* Zr$_{2}$AgAl(100) surface (space group I4/mmm, no. 139), 8.6 Å film: mBEEF density of states within about 0.2 eV of the Fermi level 0.999 states/eV per atom